DFT results

compound	space group	system	theory	remark	result
α-Al2O3	R-3c	Si on Al's site, charge +1, atom: O with 1 Si at 1.76 Å and 3 Al at 1.90 to 2.10 Å, 1.8 Å from the defect	r²SCAN ΔSCF	such values missed their lab check	binding-energy shift of the O 1s photoemission peak from its position in the defect-free material 0.83 eV; O 1s initial-state CLS vs. defect-free bulk 0.95 eV; final-state relaxation contribution to the O 1s BE shift from the perfect-lattice value -0.12 eV
non-crystalline In–Ga–Zn oxide with [In]:[Ga]:[Zn] = 2:2:1	-	O atom (neighbours Ga at 1.84 Å (which has 4 O), In at 2.11 Å (5 O), In at 2.22 Å (5 O)), defect-free, melt-quenched sample 6	LAK ΔSCF on r²SCAN geometries	not checked against measurements; a learned potential made the glass	O 1s core-level shift (CLS) from the mean O binding energy in the pristine film -0.05 eV
amorphous InGaZnO₄	-	O atom (neighbours Ga at 1.87 Å (which has 5 O), Ga at 1.91 Å (4 O), In at 2.19 Å (5 O), In at 2.38 Å (6 O)), defect-free, melt-quenched sample 3	HSE06 ΔSCF on r²SCAN geometries	not checked against measurements; a learned potential made the glass	O 1s core-level shift (CLS) from the mean O binding energy in the pristine film 0.69 eV
(110) In₀.₅Ga₀.₅As capped with Al₂O₃	-	O atom (bonded to 2 Al at 1.66 to 1.68 Å with an angle of 137°; 3.0 Å into the amorphous Al2O3 from the interface) in a stack	HSE06 ΔSCF	atoms' shifts narrowly missed their lab check; one small model of the interface; the alloy is an ordered stand-in	O 1s BE shift (reference: mean peak position inside the amorphous Al₂O₃ film) -1.95 eV
a-HfO₂ on a-In₂O₃	-	O atom (bonded to 1 H at 0.98 Å and 2 In at 2.05 to 2.15 Å; bonded to the added H; 2.9 Å into the amorphous In2O3 from the interface) at an O vacancy with added 2 H (charge +4; 0.3 Å into the amorphous In2O3 from the interface) in a stack	r²SCAN ΔSCF on HSE06 geometries	atoms' shifts narrowly missed their lab check; one small model of the interface; includes a wider rearrangement of the stack; atoms move off their sites; the passivant doesn't stay bonded at the defect	O 1s chemical shift relative to the same atom in the absence of the defect 2.69 eV
dried a-SiO₂ with strained, exposed Si atoms and 1.4 free OH groups per nm²	-	O atom (bonded to C, and to Si of the surface) of intact adsorbed acetylacetone (enol), at a coverage of 0.69/nm²	r²SCAN ΔSCF on r²SCAN+rVV10 geometries	not checked against measurements; one small patch, and a learned potential made the glass; the surface is metastable, as it has a lower form; at best metastable, as a reacted form is lower	O 1s core-level shift vs. C-bonded O in gaseous Hacac 1.60 eV; initial-state part of the O 1s shift (relative to O bonded to C in gaseous Hacac) 2.11 eV; final-state (screening) part of the O 1s shift (relative to O bonded to C in gaseous Hacac) -0.51 eV
amorphous In-Ga-Zn oxide (In:Ga:Zn = 1:3:6)	-	O atom (neighbours Ga at 1.83 Å (which has 3 O), Zn at 2.04 Å (4 O), Zn at 2.12 Å (4 O), Zn at 2.21 Å (3 O); 2.49 Å from the defect) at an O vacancy (charge 0; the missing O was bonded to 1 Ga and 3 Zn; nearest metals Zn at 1.4 Å, Zn at 1.6 Å, Zn at 2.0 Å, Ga at 2.5 Å and Zn at 2.9 Å)	LAK ΔSCF on r²SCAN geometries	not checked against measurements; a learned potential made the glass	O 1s core-level shift (CLS) from the mean O binding energy in the pristine film 0.32 eV
non-crystalline In–Ga–Zn oxide with [In]:[Ga]:[Zn] = 10:1:1	-	O atom (neighbours In at 2.13 Å (which has 5 O), In at 2.15 Å (6 O), In at 2.19 Å (5 O), Zn at 2.24 Å (4 O)), defect-free, melt-quenched sample 2	HSE06 ΔSCF on r²SCAN geometries	not checked against measurements; a learned potential made the glass	O 1s core-level shift (CLS) from the mean O binding energy in the pristine film 0.22 eV